{"formula": "CeAuSb₂", "sg": "P4/nmm, No. 129", "case": "(100)-oriented surface, 8.8 Å thick film", "xc": "DFT (PBEsol)", "largest local magnetic moment (spin contribution) [Bohr magnetons]": 0.735}
{"formula": "Li4CuCoO4", "sg": "P2/m", "case": "neutral Co-on-Cu antisite, 40-atom cell", "xc": "PBE+U", "largest local magnetic moment (spin contribution) [Bohr magnetons]": 0.933}